DFT results

DFT (PBE) run on Ta3V in Fm-3m (remark: doubtful: it includes the strain energy of another functional's geometry) finished: alloy formation energy referenced to the Im-3m phases of vanadium and tantalum = 49.57 meV atom⁻¹